DFT results

formula	symmetry	case	method	theoretical band gap [eV]	experiment
barium iron selenide (BaFe$_{2}$Se$_{4}$)	P6$_{3}$22	-	LAK	1.39	-
Br2 Mn2 O5 Sr3	I4/mmm	-	DFT-LDA	0.00	-
ordered AlP$_{0.875}$As$_{0.125}$	Pmm2	under uniaxial strain of +2% in the [010] direction, other dimensions fixed	GGA-PBE	1.44	-
elpasolite-type Cs$_{2}$AgInF$_{6}$	-	uniaxial [001] strain of +1.5%	r²SCAN	2.56	-
SnSiO4	Cmmm	-3% biaxial strain in the (001) plane, other dimensions held	GW (G₀W₀@PBEsol)	5.16	-
hafnium oxide (HfO$_{2}$)	Pca2$_{1}$	(001) biaxial strain, ε = +1.5%	HSE06@PBE	6.29	unstrained HfO2 (monoclinic, P21/c): band gap = 5.7 eV
Hf3 N2 O3	Cmcm	uniaxial [001] strain of +2.25%	TPSS	3.36	-
ordered LiTa$_{0.5}$Nb$_{0.5}$O$_{3}$	R$\bar{3}$	+3.6% biaxial strain parallel to (0001), zero out-of-plane strain	PBE0@PBE	5.16	-
ordered Sc$_{0.5}$In$_{0.5}$N	R$\bar{3}$m	-	TPSS	1.92	-
Ge1 O4 Ti1	I4$_{1}$md	-	GGA-PBE	1.34	-
zirconium tin sulfide (ZrSn$_{3}$S$_{8}$)	-	ultrathin sheet, uniaxially strained in-plane by +1.5%, normal to a shortest lattice vector, remaining dimensions unchanged	PBE0@PBE	2.26	-
tantalum nitride (Ta$_{4}$N$_{5}$)	I4/m	(110) biaxial strain, ε = +2%	GGA-PBEsol	0.00	-
ZrO2	P42/nmc	-1.5% biaxial strain in the (001) plane	revPBE	4.17	unstrained ZrO2 (tetragonal, P42/nmc): band gap = 5.8 eV
CdZnIn4O8	F-43m	+1.5% uniaxial strain along [001], other dimensions held	HSE06@PBE	2.50	-
Sb2S3	R-3m	+1.5% biaxial strain in the (0001) plane, other dimensions held	HSE	0.62	unstrained Sb2S3 (orthorhombic): band gap = 1.7 eV (0 K, approximate)
SnSi3O8	Immm	-	DFT-LDA	2.98	-
indium scandium oxide (InScO$_{3}$)	P6$_{3}$/mmc	-	GGA-PBEsol	2.38	-
tantalum vanadium oxide (TaVO$_{5}$)	I4mm	-	rSCAN	0.39	-
TiVGe4	F222	+1% uniaxial strain along [010]	GGA-PBEsol	0.00	-
F3 Hg3 N1	Pm$\bar{3}$m	-	GGA-PBEsol	0.00	-
LaLuAl2O6	P4/mmm	-	HSE06@PBE	4.89	-
C	-	sheet, -0.5% uniaxial strain in its plane, at right angles to a shortest lattice vector	HSE	0.00	-
pyrite-type PtP$_{2}$	Pa$\bar{3}$	(001) biaxial strain, ε = -1.5%	r²SCAN	1.42	-
lutetium scandium oxide (LuScO$_{3}$)	P3m1	-	LDA (VWN)	3.53	-
gallium aluminum phosphide (GaAl$_{2}$P$_{3}$)	P3m1	-	WC	1.43	-
lambda-MnO$_{2}$	-	-	r²SCAN	1.59	MnO2 (β, P42/mnm): band gap = 0.26 eV
ordered ZnSe$_{0.5}$Te$_{0.5}$	Pmn2$_{1}$	-	HSE06+D3(BJ)	1.87	ZnSe0.5Te0.5 (alloy, F-43m): band gap = 2.12 eV
Ge1 Sb2 Se4	-	ultrathin sheet, +1.6% in-plane biaxial strain	rev-vdW-DF2	0.00	-
S5 Se1 Sn3	P3m1	-	DFT-LDA	0.63	-
MoNb	P4/mmm	-	r2SCAN+rVV10	0.00	-
rock-salt AgCl	Fm-3m	+1.5% shear strain between [001] and [110]	GGA-PBE	0.87	unstrained AgCl (Fm-3m): band gap = 3.25 eV
zinc-blende AlAs	F$\bar{4}$3m	-	HSE06@PBE	2.09	band gap = 2.16 eV (approximate)